MoOCl$_{3}$ + Si$_{2}$Cl$_{6}$ → MoO(SiCl$_{3}$)Cl$_{2}$ + SiCl$_{4}$ (silylation, gas phase)
functional: PW6B95-D3(BJ)//ωB97X-D3(BJ)
remark: not checked against measurements
ΔH‡ (298 K, doublet path, vs. separated reactants): 143.6 kJ/mol

ligand-exchange pathway from SiCl$_{3}$CH$_{2}$CH$_{3}$ + Zn(C$_{2}$H$_{5}$)$_{2}$ to SiCl$_{2}$(CH$_{2}$CH$_{3}$)$_{2}$ + Zn(C$_{2}$H$_{5}$)Cl in the gas phase
functional: PBE0-D3(BJ)//ωB97X-D3(BJ)
remark: not checked against measurements
enthalpy of activation at 298 K (singlet pathway, from separated reactants): 84.3 kJ/mol

gas-phase oxidative addition of H$_{2}$O to IrH(PF$_{3}$)$_{3}$ to form IrH$_{2}$(OH)(PF$_{3}$)$_{3}$
functional: PW6B95-D3(BJ)//ωB97X-D3(BJ)
remark: the same calculation in ωB97M-V missed its lab check on activation energies
enthalpy of activation at 298 K (singlet pathway, from separated reactants): 109.6 kJ/mol

the gas-phase protolysis Ni(CH2CHCH2)Cp + CH3CH2OH → Ni(CH2CHCH2)(CH3CH2O) + CpH
functional: PBE0-D3(BJ)//ωB97X-D3(BJ)
remark: the same calculation in ωB97M-V missed its lab check on activation energies; the saddle lies below the separated products
enthalpy of activation at 298 K (singlet pathway, from separated reactants): 72.8 kJ/mol

abstraction Si(CH$_{3}$)$_{4}$(g) + CH$_{3}$(g) → Si(CH$_{2}$)(CH$_{3}$)$_{3}$(g) + CH$_{4}$(g)
functional: ωB97M-V//ωB97X-D3(BJ)
remark: this method missed its lab check on activation energies
ΔH‡ (298 K, doublet path, vs. separated reactants): 51.4 kJ/mol

protonolysis reaction Si(CH$_{3}$)$_{2}$(NH$_{2}$)$_{2}$(g) + NH$_{3}$(g) → Si(CH$_{3}$)(NH$_{2}$)$_{3}$(g) + CH$_{4}$(g)
functional: ωB97M-V//ωB97X-D3(BJ)
remark: this method missed its lab check on activation energies
enthalpy of activation at 298 K (singlet pathway, from separated reactants): 172.6 kJ/mol

gas-phase ligand exchange Rh(hfac)(CO)2 + SiH(CH3)3 → RhH(CO)2 + Si(CH3)3(OC(CF3)(CHC(CF3)(O))), hfac: hexafluoroacetylacetonate
functional: r²SCAN-D4//ωB97X-D3(BJ)
remark: not checked against measurements; the saddle lies below the separated products
enthalpy of activation at 298 K (singlet pathway, from separated reactants): 98.8 kJ/mol

gas-phase oxidative addition Rh(EtCp) + HF → RhH(EtCp)F
functional: PBE0-D3(BJ)//ωB97X-D3(BJ)
remark: the same calculation in ωB97M-V missed its lab check on activation energies
activation enthalpy ΔH‡ at 298 K for the triplet pathway from isolated reactants: 32.0 kJ/mol

vapor-phase protolysis AlH(CH$_{3}$)$_{2}$ + HN(CH$_{3}$)$_{2}$ -> AlH(N(CH$_{3}$)$_{2}$)(CH$_{3}$) + CH$_{4}$
functional: PW6B95-D3(BJ)//ωB97X-D3(BJ)
remark: the same calculation in ωB97M-V missed its lab check on activation energies
enthalpy of activation at 298 K (singlet pathway, from separated reactants): 7.8 kJ/mol

the gas-phase protolysis Ni(EtCp)2 + CH3OH → Ni(CH3O)(EtCp) + EtCpH, EtCpH: 1-ethylcyclopentadiene
functional: ωB97M-V//ωB97X-D3(BJ)
remark: this method missed its lab check on activation energies; the saddle lies below the separated products
activation enthalpy ΔH‡ at 298 K for the triplet pathway from isolated reactants: 84.7 kJ/mol

protonolysis reaction RuF5(g) + HI(g) → RuF4I(g) + HF(g)
functional: PBE0-D3(BJ)//ωB97X-D3(BJ)
remark: the same calculation in ωB97M-V missed its lab check on activation energies
Δ‡H at 298 K (quartet path, vs. separated reactants): -61.8 kJ/mol

the gas-phase abstraction Rh(Me-amd)(CO)2 + O → Rh(CH3NC(CH3)NCH2)(CO)2 + OH, Me-amd: N,N'-dimethylacetamidinate
functional: ωB97M-V//ωB97X-D3(BJ)
remark: this method missed its lab check on activation energies
activation enthalpy ΔH‡ at 298 K for the triplet pathway from isolated reactants: -47.4 kJ/mol